NiO₆Pt₃ in Cmmm
functional: r²SCAN+U+rVV10
G-modulus: 74 GPa
modulus of elasticity: 201 GPa